DFT results

compound	space group	case	method	remark	result	observed
hexagonal La2O3	P-3m1	+1% biaxial strain in the (0001) plane, other dimensions held	PBE	-	static dielectric constant 35.7	unstrained La2O3 (hexagonal, P-3m1): static permittivity = 30
NaAlSi	P4/nmm	+0.5% biaxial strain in the (110) plane	PBE	without LO-TO splitting	highest optical phonon frequency at Γ 393 1/cm	-
Ta₄WHfC₆	P3m1	-	PBE	-	DOS within ~0.4 eV of EF 0.317 states/eV per atom	-
PbHF	F4̄3m	-	PET-OMat-S (machine-learned potential)	-	atomic volume 17.2 Å3/atom	-